1. nickel palladium rhodium sulfide NiPdRh$_4$S$_8$ in F$\bar{4}$3m: DFT (PBEsol) N(E) within ~0.4 eV of E$_F$ 0.619 states/eV per atom
2. Zr10CrSb5 in I422, -1% uniaxial strain along [110]: DFT (PBEsol) N(E) within ~0.4 eV of E$_F$ 0.839 states/eV per atom, strain energy 1.394 meV/atom, tension-positive uniaxial stress -2.082 GPa